Calculated properties

TaN (Fm-3m), cleavage on the (110) plane, a cut that shares one atomic plane's atoms between the two sides, with N outermost on one side and Ta on the other, reconstructed in a cell of 3.11 × 8.79 Å by r2SCAN+rVV10 on r2SCAN geometries (remark: not checked against measurements; in r2SCAN the structure is unstable, or nearly so, even before it's strained; may depend on the slab's thickness; r2SCAN probably overstates the clean faces' magnetism; the clean faces are a reconstruction, which may need heat to form; the slab may have begun to change phase, so it may depend on the thickness; the slab has begun to turn into another phase) -> relaxed work of separation W_sep for the lowest-energy structure found with r2SCAN (both surfaces combined) 2.91 J/m²
elemental rhodium (Fm-3m), (111) cleavage through a layer of substitutional S on Rh sites, Γ_S = 4.0 nm⁻² (1 per 4 primitive 2D cells), cell charge q = 0, cleaved between atomic planes spaced by 2.19 Å by PBEsol on rescaled r2SCAN geometries (remark: not checked against measurements; may be of another magnetic state) -> relaxed work of separation W_sep (both surfaces combined) 3.84 J/m²
NiGa (Pm-3m), cleavage on the (100) plane, cut between atomic planes 1.44 Å apart, with Ga outermost on one side and Ni on the other by r2SCAN+rVV10 on r2SCAN geometries (remark: not checked against measurements; r2SCAN probably overstates the clean faces' magnetism) -> relaxed W_sep (1×1 cell, total for the two surfaces) 4.70 J/m², unrelaxed work of separation (both surfaces combined) 4.93 J/m², rigid-block cohesive strength estimated at the separation of maximum traction in r2SCAN 25.7 GPa
titanium monoaluminide (P4/mmm), (100) cleavage, tetragonal L1_0, initial layer spacing d = 1.99 Å across the cleavage plane, two mixed Ti/Al-terminated surfaces by RPBE on rescaled r2SCAN geometries (remark: not checked against measurements; may be of another magnetic state) -> relaxed W_sep (1×1 cell, total for the two surfaces) 3.03 J/m², unrelaxed work of separation (both surfaces combined) 3.05 J/m², rigid-block cohesive strength estimated at the separation of maximum traction in r2SCAN 19.8 GPa
LiF (Fm-3m), cleavage on the (211) plane, with a stepped cut in a cell of 5.64 × 6.91 Å by r2SCAN+rVV10 on r2SCAN geometries (remark: not checked against measurements; the clean faces are a reconstruction, which may need heat to form) -> relaxed work of separation W_sep for the lowest-energy structure found with r2SCAN (both surfaces combined) 1.987 J/m²
Si2N2O (Cmc21), cleavage on the (010) plane, sinoite structure, axes c < b < a, cut between atomic planes 1.37 Å apart, with N outermost on both sides by r2SCAN+rVV10 on r2SCAN geometries (remark: not checked against measurements) -> relaxed W_sep (1×1 cell, total for the two surfaces) 4.85 J/m², unrelaxed work of separation (both surfaces combined) 6.54 J/m², rigid-block cohesive strength estimated at the separation of maximum traction in r2SCAN 51.4 GPa
elemental ruthenium (P63/mmc), (0001) cleavage through a layer of substitutional Ta on Ru sites, Γ_Ta = 3.95 nm⁻² (1 per 4 primitive 2D cells), cell charge q = 0, cleaved between atomic planes spaced by 2.13 Å by RPBE on rescaled r2SCAN geometries (remark: not checked against measurements) -> relaxed work of separation W_sep (both surfaces combined) 4.86 J/m²
Hf (P63/mmc), cleavage on the (10-11) plane, cut between atomic planes 2.02 Å apart by PBEsol on rescaled r2SCAN geometries (remark: not checked against measurements; may be of another magnetic state) -> relaxed W_sep (1×1 cell, total for the two surfaces) 3.91 J/m², unrelaxed work of separation (both surfaces combined) 4.04 J/m², rigid-block cohesive strength estimated at the separation of maximum traction in r2SCAN 17.2 GPa
Mo (Im-3m), cleavage through a sheet of Ga on Mo sites in the (100) plane, 2.52 Ga per nm² or 1 per 4 primitive cells of the plane, neutral cell, cut between atomic planes 1.58 Å apart by PBEsol on rescaled r2SCAN geometries (remark: not checked against measurements; may be of another magnetic state) -> relaxed work of separation W_sep (both surfaces combined) 6.33 J/m²
Cu (Fm-3m), cleavage through a sheet of Sc on Cu sites in the (100) plane, 3.92 Sc per nm² or 1 per 4 primitive cells of the plane, neutral cell, cut between atomic planes 1.79 Å apart by RPBE on rescaled r2SCAN geometries (remark: not checked against measurements) -> relaxed work of separation W_sep (both surfaces combined) 2.32 J/m²
iridium (Fm-3m), (111) cleavage through a layer of substitutional Te on Ir sites, Γ_Te = 3.91 nm⁻² (1 per 4 primitive 2D cells), cell charge q = 0, cleaved between atomic planes spaced by 2.22 Å by r2SCAN+rVV10 on r2SCAN geometries (remark: not checked against measurements) -> relaxed work of separation W_sep (both surfaces combined) 3.79 J/m²